Calculated properties

According to r2SCAN+rVV10, C4H4O2N2 (space group P21/c) has a minimum C–H interatomic distance of 1.08 Å and a minimum O–N interatomic distance of 1.29 Å.
According to r2SCAN+U+rVV10, VTeF2 (space group P2/c) has a principal component of the electric field gradient at the fluorine site of -4.47 ×10²¹ V/m² and a η of the EFG at F of 0.42.
At the r2SCAN+rVV10 level, ScGdH2Br4 (space group P-6m2) shows an electron density-of-states effective mass of 17 m_0, an effective density of states in the conduction band at 300 K of 1.7e+21 per cm³, an energy offset of the next same-spin conduction band of 0.00 eV, an effective mass (holes) of 2.7 m_0, a hole density-of-states effective mass of 3.9 m_0 and a 300 K effective density of valence-band states NV of 1.9e+20 per cm³.
At the r²SCAN level, LiBa2Ag4Al5 (space group Amm2) shows a R(450 nm) of 56 %, a R(550 nm) of 59 %, a R(633 nm) of 59 % and a R(650 nm) of 58 %.
At the r²SCAN level, ZnNb6Ta (space group Amm2) shows a hyperbolic window width of 0.00 eV and an average interband dielectric loss factor ε″ over the 800–2500 nm band of 59.
At the r2SCAN+rVV10 shifted to the HSE06 gap level, AgAcTeSe (space group R-3m) shows a refractive index in the long-wavelength limit of 2.72, an ε∞ of 7.38, a refractive index n (λ = 589 nm) of 3.04, a long-wavelength refractive-index anisotropy of 0.093, a birefringence at 589 nm of 0.194 and a threshold energy for direct absorption of 1 per micrometer of 2.38 eV.
According to r²SCAN, Zr2Mg2BaO7 (space group I4/mmm) has a theoretical direct band gap of 4.20 eV.
According to r²SCAN, AlPd2Mg3La2 (space group Cm) has an ωp of 2.85 eV, an rms band velocity at the Fermi level of 3.82 ×10⁵ m/s, a figure of merit ρ0λ of 24.8 ×10⁻¹⁶ Ω m², a lowest plasma frequency ωp of 2.20 eV, a plasma frequency along the direction where it is highest of 3.68 eV and a resistivity scaling figure of merit ρλ for the best axis of 16.3 ×10⁻¹⁶ Ω m².